Calculated properties

amorphous SiO2 with 4.1 OH per nm², band of the O-H stretch of hydrogen-bonded OH bonded to Si (the 3rd highest in wavenumber of 3 such; one mode per cell) at the reacting site after the step O-H* + SiMe3(NEt2) → O-SiMe2(NEt2)* + CH4, 1.5 nm² cell by GGA-PBEsol (remark: one small patch, and a learned potential made the glass; the product may have lower forms) → mean length of the stretching bonds 1.069 Å